First-principles data

Q: What does rev-vdW-DF2 give for SiCl<sub>2</sub>CH<sub>3</sub>* on Ru(0001)?
A: The adsorbate net charge from Bader charge analysis is -0.04 e, the work-function difference between the surface with and without the adsorbate, one adsorbate per 1.02 nm² is -0.58 eV and the highest unscaled harmonic adsorbate frequency ω<sub>max</sub> is 3033 cm^-1.

Task: estimate the rev-vdW-DF2 result for Si<sub>2</sub>H<sub>6</sub> on Cl/Mo(110) at an Cl precoverage of 5.3 atoms/nm² (slab area 1.12 × 10⁻¹⁴ cm² per cell) (remark: an adsorbate has partly split; it may split as it lands).
Answer: adsorbate net charge from Bader charge analysis -0.69 e, Δφ on adsorption 0.10 eV and highest unscaled harmonic adsorbate frequency ω<sub>max</sub> 2124 cm^-1

Q: What does r²SCAN+rVV10 give for In(acac)3 adsorbed on α-cristobalite SiO2(101) with 4.9 single silanols per nm² (coverage 0.61 × 10¹⁴ cm⁻², molecular state)?
A: The Q<sub>Bader</sub>(adsorbate), net is 0.08 e and the ΔE<sub>vac</sub> on adsorption is -0.80 eV.

Q: What does rev-vdW-DF2 give for CH<sub>2</sub>C* on Rh(211)?
A: The adsorbate net charge from Bader charge analysis is -0.38 e, the work-function difference between the surface with and without the adsorbate, one adsorbate per 1.07 nm² is -0.22 eV and the highest unscaled harmonic adsorbate frequency ω<sub>max</sub> is 2943 cm^-1.

Task: estimate the r²SCAN+rVV10 result for 1,2,4-triazole adsorbed on Si(100)-(2×1), with one H on each dimer atom (coverage 0.85 × 10¹⁴ cm⁻², molecular state).
Answer: Q<sub>Bader</sub>(adsorbate), net 0.01 e and ΔE<sub>vac</sub> on adsorption -0.57 eV

Task: estimate the rev-vdW-DF2 result for C2* on Ir(111).
Answer: adsorbate net charge from Bader charge analysis -0.72 e, work-function difference between the surface with and without the adsorbate, one adsorbate per 1.03 nm² -0.01 eV and highest unscaled harmonic adsorbate frequency ω<sub>max</sub> 1187 cm^-1

Task: estimate the rev-vdW-DF2 result for CH* on Pt(111).
Answer: adsorbate net charge from Bader charge analysis -0.13 e, work-function difference between the surface with and without the adsorbate, one adsorbate per 1.29 nm² -0.22 eV and highest unscaled harmonic adsorbate frequency ω<sub>max</sub> 2986 cm^-1

Q: What does r²SCAN+rVV10 give for TiCl<sub>4</sub> adsorbed on fluorinated α-Al<sub>2</sub>O<sub>3</sub>(0001) with 5.1 terminal F and 5.1 bridging F per nm² (coverage 0.73 × 10¹⁴ cm⁻², molecular state)?
A: The Q<sub>Bader</sub>(adsorbate), net is 0.01 e and the ΔE<sub>vac</sub> on adsorption is -0.78 eV.